Computed values

SrCuRuO5 in C2/c by r²SCAN+U -> unscreened plasma frequency 1.06 eV, Fermi-surface rms average of vF 1.08 ×10⁵ m/s, product of resistivity and mean free path 51.3 ×10⁻¹⁶ Ω m², smallest principal plasma frequency 0.95 eV, max. plasma freq. 1.17 eV, ρ0λ along the best axis 48.1 ×10⁻¹⁶ Ω m²
Sr6PtBi2 in P-62m by r²SCAN+rVV10 -> unscreened plasma frequency 1.22 eV, Fermi-surface rms average of vF 2.55 ×10⁵ m/s, product of resistivity and mean free path 94.9 ×10⁻¹⁶ Ω m², smallest principal plasma frequency 0.58 eV, max. plasma freq. 1.95 eV, ρ0λ along the best axis 38.6 ×10⁻¹⁶ Ω m²
SrNi2Sb2 in P4/nmm by r²SCAN -> unscreened plasma frequency 3.99 eV, Fermi-surface rms average of vF 4.51 ×10⁵ m/s, product of resistivity and mean free path 15.0 ×10⁻¹⁶ Ω m², smallest principal plasma frequency 2.50 eV, max. plasma freq. 4.55 eV, ρ0λ along the best axis 11.9 ×10⁻¹⁶ Ω m²
Cr4RuPd in F-43m by r²SCAN -> unscreened plasma frequency 3.46 eV, Fermi-surface rms average of vF 3.14 ×10⁵ m/s, product of resistivity and mean free path 17.1 ×10⁻¹⁶ Ω m²
Ag14InBi in P4/mmm by r²SCAN -> unscreened plasma frequency 6.01 eV, Fermi-surface rms average of vF 9.29 ×10⁵ m/s, product of resistivity and mean free path 13.7 ×10⁻¹⁶ Ω m², smallest principal plasma frequency 5.67 eV, max. plasma freq. 6.17 eV, ρ0λ along the best axis 12.8 ×10⁻¹⁶ Ω m²
Sr4Rh3Zn in Pmm2 by r²SCAN -> unscreened plasma frequency 2.40 eV, Fermi-surface rms average of vF 3.57 ×10⁵ m/s, product of resistivity and mean free path 32.2 ×10⁻¹⁶ Ω m², smallest principal plasma frequency 1.27 eV, max. plasma freq. 3.25 eV, ρ0λ along the best axis 18.9 ×10⁻¹⁶ Ω m²
Ba2Au6GaSi in Fm-3m by r²SCAN -> unscreened plasma frequency 4.50 eV, Fermi-surface rms average of vF 8.76 ×10⁵ m/s, product of resistivity and mean free path 22.7 ×10⁻¹⁶ Ω m²
BaRhCu2 in R3m by r²SCAN -> unscreened plasma frequency 4.33 eV, Fermi-surface rms average of vF 5.97 ×10⁵ m/s, product of resistivity and mean free path 15.9 ×10⁻¹⁶ Ω m², smallest principal plasma frequency 2.33 eV, max. plasma freq. 5.05 eV, ρ0λ along the best axis 11.6 ×10⁻¹⁶ Ω m²
Mg4Pt2GaAl in P-6m2 by r²SCAN -> unscreened plasma frequency 5.17 eV, Fermi-surface rms average of vF 8.09 ×10⁵ m/s, product of resistivity and mean free path 16.5 ×10⁻¹⁶ Ω m², smallest principal plasma frequency 2.82 eV, max. plasma freq. 6.01 eV, ρ0λ along the best axis 13.0 ×10⁻¹⁶ Ω m²
ordered Ba0.5Ca0.5LaIn2 in R-3m by r²SCAN -> unscreened plasma frequency 3.33 eV, Fermi-surface rms average of vF 4.72 ×10⁵ m/s, product of resistivity and mean free path 22.9 ×10⁻¹⁶ Ω m², smallest principal plasma frequency 3.17 eV, max. plasma freq. 3.41 eV, ρ0λ along the best axis 22.3 ×10⁻¹⁶ Ω m²
Lu3Pd2Ga9 in Immm by r²SCAN -> unscreened plasma frequency 2.88 eV, Fermi-surface rms average of vF 5.80 ×10⁵ m/s, product of resistivity and mean free path 37.6 ×10⁻¹⁶ Ω m², smallest principal plasma frequency 2.64 eV, max. plasma freq. 3.19 eV, ρ0λ along the best axis 31.9 ×10⁻¹⁶ Ω m²
MoNi5Pt6 in Cmmm by r²SCAN -> unscreened plasma frequency 3.93 eV, Fermi-surface rms average of vF 2.88 ×10⁵ m/s, product of resistivity and mean free path 11.0 ×10⁻¹⁶ Ω m², smallest principal plasma frequency 3.71 eV, max. plasma freq. 4.06 eV, ρ0λ along the best axis 10.2 ×10⁻¹⁶ Ω m²
Nb2CoZn3 in P6_3/mmc by r²SCAN -> unscreened plasma frequency 2.91 eV, Fermi-surface rms average of vF 2.70 ×10⁵ m/s, product of resistivity and mean free path 17.3 ×10⁻¹⁶ Ω m², smallest principal plasma frequency 2.86 eV, max. plasma freq. 3.01 eV, ρ0λ along the best axis 17.1 ×10⁻¹⁶ Ω m²
Ca3Pd2Ga3Ge in P-62m by r²SCAN -> unscreened plasma frequency 3.76 eV, Fermi-surface rms average of vF 5.90 ×10⁵ m/s, product of resistivity and mean free path 22.1 ×10⁻¹⁶ Ω m², smallest principal plasma frequency 3.73 eV, max. plasma freq. 3.84 eV, ρ0λ along the best axis 21.7 ×10⁻¹⁶ Ω m²
Y5P4O in I4 by r²SCAN -> unscreened plasma frequency 3.13 eV, Fermi-surface rms average of vF 6.60 ×10⁵ m/s, product of resistivity and mean free path 33.9 ×10⁻¹⁶ Ω m², smallest principal plasma frequency 2.88 eV, max. plasma freq. 3.57 eV, ρ0λ along the best axis 26.7 ×10⁻¹⁶ Ω m²
K3Po2S in P-62m by r²SCAN+rVV10 -> unscreened plasma frequency 3.59 eV, Fermi-surface rms average of vF 6.42 ×10⁵ m/s, product of resistivity and mean free path 44.3 ×10⁻¹⁶ Ω m², smallest principal plasma frequency 0.38 eV, max. plasma freq. 6.20 eV, ρ0λ along the best axis 15.7 ×10⁻¹⁶ Ω m²